Ru(dmpd)2 adsorbed on Ru(10-11), dmpd: 2,4-dimethylpentadienyl
functional: detailed balance with unit sticking on rev-vdW-DF2
remark: this method missed its lab check on binding energies
log10 of the desorption rate constant in s⁻¹ (200 °C): -2.0
log10 of the desorption rate constant in s⁻¹ (300 °C): 1.4
log10 of the desorption rate constant in s⁻¹ (400 °C): 3.8

hydroxylated wurtzite ZnO(0001) (5.6 bridging OH/nm²), N atom (bonded to 2 C and Hf; one of 2 alike) of intact adsorbed HfCp(NMe2)3, coverage 0.92 per nm²
functional: HSE06 ΔSCF on r2SCAN+rVV10 geometries
remark: its lab check passed, but had no case like this; the slab has an unscreened polarization field; partly dissociated, with a bond stretched by over 18%; the slab's own field lowers the top's lines by roughly 0.2 eV against the substrate's; a bond of the surface opens
core-level N 1s binding energy (from the vacuum level of the adsorbate-free surface, calibrated to one measured line): 399.84 eV

6-layer stack of BN in Ab Bc Ca Bc Ca Ab stacking, sites lettered from the bottom, anions in capitals
functional: optB86b-vdW
remark: not checked against measurements
calculated band gap: 4.05 eV

Al2SbAs in P-4m2, F on Sb's site, an ordered alloy, with the pure elements as reservoirs
functional: rev-vdW-DF2 with HSE06 band edges
remark: not checked against measurements
formation energy with Fermi level in mid gap: -2.97 eV
most stable charge with Fermi level in mid gap: 0.00 e

clean Pd(111), C atom (bonded to N and 2 C, and to Pd of the surface) of intact adsorbed aniline, coverage 0.95 per nm²
functional: r2SCAN+rVV10
bond length C-N: 1.37 Å
shortest bond length C-C: 1.43 Å
longest bond length C-C: 1.45 Å
bond length C-Pd (to the surface): 2.33 Å
height above the adsorbate-free surface's top heavy atom: 2.2 Å

gas-phase dissociative ionization e⁻ + LaCp2H → LaCp2⁺ + H + 2 e⁻
functional: PBE0-D3(BJ)//ωB97X-D3(BJ)
remark: not checked against measurements
thermochemical threshold energy at 0 K: 7.38 eV

gas-phase reaction AuMe3(NCMe) → AuMe3 + MeCN, NCMe: acetonitrile
functional: a collision-limit estimate on r2SCAN-D4//PBE0-D3(BJ)
remark: not checked against measurements
log10 of an upper bound on the high-pressure rate constant in s⁻¹ (200 °C): 8.1
log10 of an upper bound on the high-pressure rate constant in s⁻¹ (300 °C): 9.8
log10 of an upper bound on the high-pressure rate constant in s⁻¹ (400 °C): 10.9

loss of one H atom from adsorbed CH₂C to the surface, forming CHC* and H*, on Al-terminated Ni₂Al₃(101̄1)
functional: optB88-vdW//rev-vdW-DF2
remark: not checked against measurements
reaction energy (each species adsorbed separately): 0.54 eV

MgO(111) (hydroxylated, bridging OH: 13.1 nm⁻²), Zr atom (bonded to 4 Cl, and to 3 O of the surface) of intact adsorbed ZrCl4, coverage 1.09 per nm²
functional: HSE06 ΔSCF on r2SCAN+rVV10 geometries
remark: not checked against measurements; less sure for a transition metal in a compound
core-level Zr 3d5/2 binding-energy shift (relative to Zr bonded to 4 Cl in gaseous ZrCl4): -4.37 eV

gaseous WO(NH2), name: amidooxotungsten
functional: G0W0@ωB97X-D3(BJ)//ωB97X-D3(BJ)
remark: not checked against measurements
binding energy of occupied level 1 (counted from the highest, with levels of like energy grouped): 8.2 eV
binding energy of occupied level 2 (counted from the highest, with levels of like energy grouped): 8.3 eV
binding energy of occupied level 3 (counted from the highest, with levels of like energy grouped): 8.9 eV
binding energy of occupied level 4 (counted from the highest, with levels of like energy grouped): 10.7 eV
binding energy of occupied level 5 (counted from the highest, with levels of like energy grouped): 11.0 eV
binding energy of occupied level 6 (counted from the highest, with levels of like energy grouped): 11.7 eV

a-In–Ga–Zn–O with cation ratio In:Ga:Zn = 3:1:1, O atom (bonded to 3 In; 3.00 Å from the defect) at an O vacancy with one H 3.6 Å away (charge -1; as H on metal; the missing O was bonded to 2 In and 1 Zn; the metals nearest to the vacant site are In at 1.6 Å, In at 2.1 Å, In at 2.2 Å, Zn at 2.6 Å and Zn at 3.1 Å)
functional: LAK on r2SCAN geometries
remark: such values missed their lab check; a learned potential made the glass; it may ionize in a larger cell; metals trap two of the electrons, and in HSE06 such forms are almost never as stable as charge +1
quadrupole coupling C_Q of ¹⁷O: -3.54 MHz

gas-phase dissociative ionization e⁻ + ScCp2(SiH3) → ScCp(SiH3)⁺ + Cp + 2 e⁻
functional: PBE0-D3(BJ)//ωB97X-D3(BJ)
remark: not checked against measurements
thermochemical threshold energy at 0 K: 10.38 eV